HfH₂Cl₂ + H₂ → HfH₃Cl + HCl (gas-phase protonolysis) by collision-limit rate theory on r²SCAN-D4//ωB97X-D3(BJ) (remark: the same calculation in ωB97M-V missed its lab check on rates; no saddle was found, and the real rate may be far lower) -> log10 rate constant (upper bound, cm3 molecule-1 s-1, 100 °C, high-P limit) -38.7, log10 rate constant (upper bound, cm3 molecule-1 s-1, 200 °C, high-P limit) -32.2, log10 rate constant (upper bound, cm3 molecule-1 s-1, 300 °C, high-P limit) -28.0, log10 rate constant (upper bound, cm3 molecule-1 s-1, 400 °C, high-P limit) -25.1
bimolecular gas-phase abstraction step GeH₃ + RuF₅ → GeH₃F + RuF₄ by collision theory for hard spheres 5 Å across (remark: not checked against measurements; no saddle was found, and the real rate may be far lower; one step's saddle wasn't found in DFT) -> log10 rate constant (upper bound, cm3 molecule-1 s-1, 100 °C, high-P limit) -9.5, log10 rate constant (upper bound, cm3 molecule-1 s-1, 200 °C, high-P limit) -9.5, log10 rate constant (upper bound, cm3 molecule-1 s-1, 300 °C, high-P limit) -9.4, log10 rate constant (upper bound, cm3 molecule-1 s-1, 400 °C, high-P limit) -9.4
gas-phase protolysis Ta((CH3)3CN)(N(CH3)2)3 + HI → Ta((CH3)3CN)(N(CH3)2)2I + HN(CH3)2 by collision theory for hard spheres 5 Å across (remark: not checked against measurements; no saddle was found, and the real rate may be far lower) -> log10 rate constant (upper bound, cm3 molecule-1 s-1, 100 °C, high-P limit) -9.6, log10 rate constant (upper bound, cm3 molecule-1 s-1, 200 °C, high-P limit) -9.6, log10 rate constant (upper bound, cm3 molecule-1 s-1, 300 °C, high-P limit) -9.6, log10 rate constant (upper bound, cm3 molecule-1 s-1, 400 °C, high-P limit) -9.5
Sc(CH₃O)₂Br + CH₃OH → Sc(CH₃O)₃ + HBr (gas-phase protonolysis) by collision-limit rate theory on PBE0-D3(BJ)//ωB97X-D3(BJ) (remark: the same calculation in ωB97M-V missed its lab check on rates; no saddle was found, and the real rate may be far lower) -> log10 rate constant (upper bound, cm3 molecule-1 s-1, 100 °C, high-P limit) -17.2, log10 rate constant (upper bound, cm3 molecule-1 s-1, 200 °C, high-P limit) -15.6, log10 rate constant (upper bound, cm3 molecule-1 s-1, 300 °C, high-P limit) -14.6, log10 rate constant (upper bound, cm3 molecule-1 s-1, 400 °C, high-P limit) -13.9